{"formula": "Cl penetration TS at TaSi2(10-12) (Si-terminated)", "case": "1.0 × 10¹⁴ Cl atoms/cm², between the preferred subsurface site in the top 2.15 Å and the preferred site 2.15–4.3 Å deep", "xc": "rev-vdW-DF2", "remark": "the saddle leads to a state with a displaced host atom", "greatest distance moved by a host atom [Å]": 0.81, "deformation energy E_def of the host lattice [eV]": 4.44}
{"formula": "interstitial P beneath the mixed Si/Ti-terminated (131) surface of C54 TiSi2", "case": "axes a < b < c, 1.4 P atoms/nm², most stable site at most 2.15 Å below the surface", "xc": "rev-vdW-DF2", "remark": "a host atom moved far off its site; metastable, as a structure with a displaced host atom lies over 1 eV lower", "greatest distance moved by a host atom [Å]": 1.45, "deformation energy E_def of the host lattice [eV]": 3.37}
{"formula": "transition state for H diffusion into the stepped Rh(211) surface", "case": "most weakly bound H adatom at a coverage of 15.5 atoms/nm² (11 per cell), the rest remaining adsorbed, between its most stable surface site and its most stable subsurface site within 2.15 Å of the surface", "xc": "rev-vdW-DF2", "largest atomic displacement in the host lattice caused by all the cell's hydrogen atoms together [Å]": 0.20, "substrate deformation energy per supercell caused by all its H atoms [eV]": 0.51}
{"formula": "transition state for inward diffusion of N at NiSi(010) with mixed Ni/Si termination", "case": "b < a < c convention, 1.7 N/nm², between the global surface minimum and the most stable site in the first 2.15 Å", "xc": "rev-vdW-DF2", "remark": "a whole plane shifted sideways, so it may depend on the slab's size", "greatest distance moved by a host atom [Å]": 1.39, "deformation energy E_def of the host lattice [eV]": 2.02}